DFT results

formula & symmetry & case & theory & remark & result \\
\hline
SrMg$_{2}$Pt & Cmcm & - & PBEsol & - & bulk modulus 45 GPa \\
AgIn$_{8}$ & I4/mmm & (110) surface plane, 13.9 Å thick layer & r2SCAN & - & work function 4.18 eV \\
MnCo$_{5}$Ni$_{4}$ & Pmmm & - & HSE06 & doubtful & volume 12.0 Å³/atom \\
Sc4RuAg3 & P4/mmm & (110) surface, 9.2 Å film & r2SCAN & - & density of states within about 0.2 eV of the Fermi level 0.812 states/eV per atom \\